r2SCAN + T-matrix and Boltzmann transport run on 3C-SiC (space group F-43m), interstitial Fe, neutral, 2 unpaired electrons, 1e20 defects/cm³ (remark: this method missed its lab check; leaves out scattering by the defect's spin or reorientation; may not be converged in the phonon mesh) finished: phonon thermal conductivity at room temperature with mean free paths limited to 20 nm by boundary scattering = 27.1 W/m·K, phonon thermal conductivity at room temperature with mean free paths limited to 100 nm by boundary scattering = 53.8 W/m·K, phonon thermal conductivity at room temperature with mean free paths limited to 1000 nm by boundary scattering = 83.9 W/m·K